formula & case & method & remark & energy of dissociation at 0 K [eV] \\
\hline
H atom loss from gas-phase RuH$_{2}$F$_{2}$⁻ to give RuHF$_{2}$⁻ & - & ωB97M-V//ωB97X-D3(BJ) & not checked against measurements & 2.44 \\
gas-phase dissociation SnH3Ph⁻ → SnH2Ph + H⁻ & - & ωB97M-V//ωB97X-D3(BJ) & not checked against measurements; the ion is at best metastable & 2.11 \\
the gas-phase dissociation Rh(NH2)(chd)⁺ → Rh(chd) + NH2⁺ & chd: 1,3-cyclohexadiene & ωB97M-V//ωB97X-D3(BJ) & not checked against measurements & 7.47 \\
unimolecular decomposition of the free LaOBr cation to O + LaBr⁺ & - & ωB97M-V//ωB97X-D3(BJ) & not checked against measurements & 4.36 \\
gas-phase dissociation GeH2(NMe2)2⁺ → GeH2(NMe2)⁺ + NMe2 & - & ωB97M-V//ωB97X-D3(BJ) & not checked against measurements & 1.99 \\
the gas-phase dissociation Hf(MeCp)2Me(OMe)⁺ → Hf(MeCp)2(OMe)⁺ + CH3 & - & ωB97M-V//ωB97X-D3(BJ) & not checked against measurements & 0.59 \\
dissociation of Mo(CO)5(PH3)⁺ into Mo(CO)4(PH3) and CO⁺ in the gas phase & - & ωB97M-V//ωB97X-D3(BJ) & not checked against measurements; far from the other functionals & 8.33 \\
gas-phase dissociation GeHMeCl⁺ → GeHCl⁺ + CH3 & - & ωB97M-V//ωB97X-D3(BJ) & not checked against measurements & 3.71 \\
gas-phase dissociation RhCp(CO)(SMe2)⁻ → RhCp(CO)⁻ + Me2S & - & ωB97M-V//ωB97X-D3(BJ) & not checked against measurements & 0.22 \\
gas-phase reaction Ru(OAc)⁻ → Ru⁻ + OAc & - & ωB97M-V//ωB97X-D3(BJ) & not checked against measurements; an atom's spin-orbit lowering may be too small & 3.83 \\
reaction WHF$_{3}$⁺(g) → WF$_{3}$(g) + H⁺(g) & - & ωB97M-V//ωB97X-D3(BJ) & not checked against measurements; a ground state's spin is unsure & 7.69 \\
CO neutral loss (IrBr(CO)$_{3}$⁻ → IrBr(CO)$_{2}$⁻, gas phase) & - & ωB97M-V//ωB97X-D3(BJ) & not checked against measurements & 1.00 \\
the gas-phase dissociation SiH2(vinyl)⁺ → SiH(vinyl) + H⁺ & - & ωB97M-V//ωB97X-D3(BJ) & not checked against measurements & 9.13 \\
gas-phase dissociation SiMe3(dmae)⁺ → SiMe3⁺ + dmae & dmae: 2-dimethylaminoethoxo & ωB97M-V//ωB97X-D3(BJ) & not checked against measurements & 3.78 \\
gas-phase dissociation AsH(tBu)⁺ (rearranged) → As(tBu) + H⁺ & - & ωB97M-V//ωB97X-D3(BJ) & not checked against measurements & 8.75 \\
F atom loss from gas-phase WHF$_{3}$⁻ to give WHF$_{2}$⁻ & - & ωB97M-V//ωB97X-D3(BJ) & not checked against measurements; a ground state's spin is unsure & 5.89 \\
gas-phase dissociation Ta(NtBu)F⁺ → TaF⁺ + NtBu & - & ωB97M-V//ωB97X-D3(BJ) & not checked against measurements & 6.30 \\
the gas-phase dissociation MoCl(NCMe)2⁺ → MoCl(NCMe)⁺ + MeCN & NCMe: acetonitrile & ωB97M-V//ωB97X-D3(BJ) & not checked against measurements & 2.00 \\
O atom loss from gas-phase CrO$_{2}$Cl$_{2}$⁻ to give CrOCl$_{2}$⁻ & - & ωB97M-V//ωB97X-D3(BJ) & not checked against measurements; unsure, as CCSD(T) disagrees; the double hybrid and the other functionals disagree & 4.51 \\
the gas-phase dissociation TaCl(OMe)⁺ → TaCl⁺ + OCH3 & - & ωB97M-V//ωB97X-D3(BJ) & not checked against measurements & 5.66 \\
gas-phase dissociation GaCl3(OMe2)⁻ (in loosely held pieces) → GaCl2(OMe2) + Cl⁻ & - & ωB97M-V//ωB97X-D3(BJ) & not checked against measurements & 1.97 \\
gas-phase dissociation Ti(NMe2)2(OH)2⁺ → Ti(NMe2)2(OH) + OH⁺ & - & ωB97M-V//ωB97X-D3(BJ) & not checked against measurements & 10.63 \\
dissociation of gaseous Si$_{3}$H$_{8}$⁻ into Si$_{2}$H$_{5}$ and SiH$_{3}$⁻ & - & ωB97M-V//ωB97X-D3(BJ) & not checked against measurements; the ion is at best metastable & 1.64 \\
I atom loss from gas-phase SiFClI$_{2}$⁻ to give SiFClI⁻ & - & ωB97M-V//ωB97X-D3(BJ) & not checked against measurements & 1.42 \\